Computed values

[r²SCAN] tetragonal S₄SiSn in #82: density = 2.98 g/cm³, energy above competing phases = 33 meV/atom, cohesive energy = 3.88 eV/atom
[r²SCAN] rhombohedral scandium orthoaluminate in #148: density = 3.97 g/cm³, cohesive energy = 6.74 eV/atom [measured: ScAlO3 (perovskite, Pnma): density 4.28 g/cm³]
[r²SCAN] tetragonal Ba₄Cu₅La₂O₁₄Ti in #123: density = 6.41 g/cm³, energy above competing phases = 21 meV/atom, cohesive energy = 5.41 eV/atom, states at Fermi level = 0.32 per eV per atom
[r2SCAN+rVV10] orthorhombic Gd₂HfMgO₈Rb₄ in #63: density = 6.42 g/cm³, energy above competing phases = 73 meV/atom, cohesive energy = 5.50 eV/atom
[r²SCAN] monoclinic Ba₃S₈V₂ in #15: density = 3.72 g/cm³, energy above competing phases = -20 meV/atom, cohesive energy = 4.71 eV/atom
[GGA-PBEsol] monoclinic AgAlHg₂O₄ in #13: density = 8.05 g/cm³, energy above competing phases = 130 meV/atom
[r²SCAN] hexagonal N₂SrZr in #194: density = 5.93 g/cm³, cohesive energy = 5.83 eV/atom
[r2SCAN+rVV10] InTe in R3m: density = 5.63 g/cm³, energy above competing phases = -41 meV/atom, cohesive energy = 3.01 eV/atom [measured: InTe (I4/mcm): density 6.29 g/cm³ (298 K)]